| Formula | Space group | Functional | Remark | Net magnetic moment [μB per atom] |
|---|---|---|---|---|
| NaSiSe2 | P2/c | r²SCAN | - | 0.00 |
| BaCu9Al4 | Ima2 | r²SCAN | - | 0.00 |
| rhombohedral Ga₂In₃RbO₈ | R3̄m | r²SCAN | - | 0.00 |
| monoclinic Na₂₃InC₁₂N₂₄ | Cm | r²SCAN | - | 0.00 |
| Tc3Si | C2/m | r²SCAN | - | 0.00 |
| monoclinic Al₂H₆B₃C₃P₅O₂₀ | Cc | HSE | - | 0.00 |
| trigonal Pd₁₃Ir₃Sb₁₆ | P3̄m1 | r²SCAN | - | 0.00 |
| rhombohedral Pt₆La₄CaNaAs₆ | R3̄ | r²SCAN | - | 0.00 |
| Cu12Hg5BeIn12S30 | Cm | r2SCANh | - | 0.00 |
| Cu15Si4 | I-43d | r²SCAN | - | 0.00 |
| hexagonal Sn₂Hf₅B₈ | P6̄m2 | GGA-PBEsol | - | 0.00 |
| trigonal Tm₈C₃S₆ | P3̄1m | r²SCAN | 4f moments left out | 0.00 |
| Ba4Ti2O7(O2) | Pmma | r2SCAN+rVV10 | - | 0.00 |
| tetragonal ReMgYN₄ | P4₁22 | HSEsol | - | 0.00 |
| cubic Ti₈Ra₇O₂₄ | Pm3̄m | r2SCAN+rVV10 | the magnetic order is undecided | 0.05 |
| tetragonal Hf₅Te₄ | I4/m | GGA-PBEsol | - | 0.00 |
| trigonal Zr₅Sc₅N₄ | P3̄m1 | GGA-PBEsol | - | 0.00 |
| rhombohedral Pd₂SbTe₆ | R3̄ | r2SCAN+rVV10 | - | 0.00 |
| trigonal potassium bismuthate | P3̄1c | HSE | - | 0.00 |
| orthorhombic Ir₂K₆O₉ | Cmcm | r²SCAN | - | 0.00 |
| tetragonal NdLiCl₄ | I4₁/a | r2SCAN+rVV10 | 4f moments left out | 0.00 |
| monoclinic IrZr₅Te₃ | C2/m | r²SCAN | - | 0.00 |
| trigonal In₂Tl₂Ca₂N | P3̄m1 | r²SCAN | - | 0.00 |
| AgI | P-3m1 | HSE06+D3 | - | 0.00 |
| trigonal Pt₂Li | P3̄m1 | r2SCAN+rVV10 | - | 0.00 |
| trigonal YGeTe | P3̄m1 | r2SCAN+D4 | - | 0.00 |
| Mg3Ni5Pt | R-3m | r²SCAN | - | 0.20 |
| trigonal Ta₂Hg₅Te₂S₂ | P3̄m1 | r²SCAN | the magnetic order is undecided | 0.13 |
| tetragonal GaIn₂LaN₄ | I4̄2m | r²SCAN | - | 0.00 |
| Si2OSe3 | P-4n2 | r²SCAN | - | 0.00 |
| tetragonal In₅CuTe₈ | P4̄2m | r2SCAN+rVV10 | - | 0.00 |
| KBaScWO6 | P4/nmm | r²SCAN | - | 0.00 |